Computed values

Within PBEsol on rescaled r²SCAN geometries, a freestanding nanowire (growth direction [110], diameter 0.46 nm) of Nb₃Al (triniobium aluminide) (space group #223) (7 atoms/cell, cell formula Al₂Nb₅) is found to have a highest atom-resolved magnetic moment of 1.15 Bohr magnetons, a lowest signed atom-resolved magnetic moment (positive along the largest moment) of -0.06 Bohr magnetons and a signed sum of atomic magnetic moments in the 7-atom cell of 1.51 Bohr magnetons.

Within RPBE on rescaled PBEsol geometries, a freestanding 1.1 nm thick membrane with (112̄0) surface orientation, made of Co (cobalt metal) (space group #194) (9-layer slab) (remark: a lower magnetic state may have been missed) is found to have a highest atom-resolved magnetic moment of 1.91 Bohr magnetons, a lowest signed atom-resolved magnetic moment (positive along the largest moment) of 1.65 Bohr magnetons and a signed sum of atomic magnetic moments in the 18-atom cell of 31.10 Bohr magnetons.

(100) cleavage through a layer of substitutional Cr on Cu sites in Cu (copper) (space group #225) (Γ_Cr = 3.92 nm⁻² (1 per 4 primitive 2D cells), cell charge q = 0, cleaved between atomic planes spaced by 1.79 Å) was studied in DFT-r2SCAN, where its maximum atomic moment m_max at a rigid cleavage opening of 2.2 Å equals 3.48 Bohr magnetons and its max. atomic magnetic moment (rigid cleavage, fully separated) equals 3.49 Bohr magnetons.

A freestanding nanowire (growth direction [001], diameter 0.41 nm) of HfSi₂ (hafnium disilicide) (space group #63) (3 atoms/cell, cell formula HfSi₂) was studied in DFT-r2SCAN (remark: magnetic here, unlike the bulk, perhaps spuriously; functionals differ widely on its moments; another spin state competes), where its highest atom-resolved magnetic moment equals 0.80 Bohr magnetons, its lowest signed atom-resolved magnetic moment (positive along the largest moment) equals 0.03 Bohr magnetons and its signed sum of atomic magnetic moments in the 3-atom cell equals 0.86 Bohr magnetons.

Cleavage along the (111) plane of BN (boron nitride) (space group #216) (interlayer spacing 1.56 Å at the cut, B termination on one face and N on the other) was studied in DFT-r2SCAN, where its maximum atomic moment m_max at a rigid cleavage opening of 1.4 Å equals 0.38 Bohr magnetons, its maximum atomic moment m_max at a rigid cleavage opening of 1.9 Å equals 0.46 Bohr magnetons, its maximum atomic moment m_max at a rigid cleavage opening of 2.6 Å equals 0.48 Bohr magnetons and its maximum atomic moment m_max at a rigid cleavage opening of 3.6 Å equals 0.50 Bohr magnetons.

Within RPBE on rescaled r²SCAN geometries, a freestanding nanowire (growth direction [110], diameter 0.6 nm) of TaC (tantalum(IV) carbide) (space group #225) (8 atoms/cell, cell formula Ta₄C₄) is found to have a highest atom-resolved magnetic moment of 0.31 Bohr magnetons, a lowest signed atom-resolved magnetic moment (positive along the largest moment) of -0.31 Bohr magnetons and a signed sum of atomic magnetic moments in the 8-atom cell of 0.00 Bohr magnetons.

Within DFT-r2SCAN, a freestanding nanowire (growth direction [111], diameter 0.65 nm) of TaN (tantalum(III) nitride) (space group #225) (24 atoms/cell, cell formula Ta₁₂N₁₂) (remark: partly reconstructed from the ideal cut; magnetic here, unlike the bulk, perhaps spuriously; functionals differ widely on its moments; another spin state competes) is found to have a highest atom-resolved magnetic moment of 0.19 Bohr magnetons, a lowest signed atom-resolved magnetic moment (positive along the largest moment) of -0.17 Bohr magnetons and a signed sum of atomic magnetic moments in the 24-atom cell of 0.02 Bohr magnetons.